Simulation summary

- Ta6Mo5Co (Immm), (001) facet, 20.2 Å thick film: MACE-MPA-0 (machine-learned potential) γ_surf 2.8 J m-2
- Ti4NiAl7 (Immm), (001) facet, 6.0 Å thick film: PBEsol DOS within ~0.2 eV of E_F 0.919 states/eV per atom
- silica (P6322), Pd on the Si site (PdSi), 1/12 substitution: r2SCAN cell parameter a 4.995 Å, lattice constant c 8.751 Å, average distance from the impurity site to the 4 nearest atoms 1.940 Å, relative change in mean atomic volume 0.518 %
- Hf4Nb2Al3C3 (C2/c), neutral Al self-interstitial (Al_{i}), cell size N_atoms = 24: r2SCAN maximum displacement of a host atom from its unrelaxed position 0.633 Å
- rock-salt zirconium nitride, (001) facet, 9.1 Å thick film: HSE06 E_vac − E_F 1.9 eV [measured: ZrN (Fm-3m): work function = 3.9 eV]
- C15 TiCo2 (Fd-3m), Cu on the Ti site (CuTi), 1/8 substitution: r2SCAN DOS within ~0.4 eV of E_F 1.317 states/eV per atom
- W2SeTe3 (Pm), sheet, 1 layer: r²SCAN+D3(BJ) (remark: doubtful) E_vac − E_F 4.4 eV
- Sb4O5Br2 (P21/c), neutral vacancy on the Sb sublattice (VSb) (3-fold site), 44 atoms per supercell, pure elements as reference: r²SCAN+D3(BJ) (remark: doubtful: it includes the strain energy of another functional's geometry) energy of formation 4.5 eV
- Hf6AuAs2 (P-62m): SOGGA (remark: doubtful: it includes the strain energy of another functional's geometry) E_f -0.7 eV atom⁻¹
- Rh2Co (P-3m1), (10-10) surface, 4.6 Å film: PBEsol γ_surf 2.7 J m-2
- Ti3MoRh2 (P4/mmm), (110) facet, 4.4 Å thick film: r2SCAN calculated electronic band gap 0.0 eV
- Mg3ScNi4 (P4/mmm), (110) facet, 4.4 Å thick film: HSE06 (remark: doubtful: it includes the strain energy of another functional's geometry) γ_surf 1.2 J m-2
- AuAgIn4 (P4/mmm): r2SCAN E_f -0.2 eV atom⁻¹
- Se2Te (C2): M06-2X (remark: doubtful) E_onset (α = 10 μm⁻¹) 3.557 eV, reflectance at 589 nm 37.92 %, refractive index at 589 nm 4.206, extinction coefficient at 589 nm 0.000, refractive index at 193 nm 1.087, extinction coefficient at 193 nm 3.865
- BiSb3Se4Cl4 (Cm): HSE06+D3(BJ) E_f -0.6 eV atom⁻¹
- K3ZrTa2O9 (P-3m1), neutral Ta vacancy, 30-atom cell, from the pure elements: r2SCAN energy of formation 20.3 eV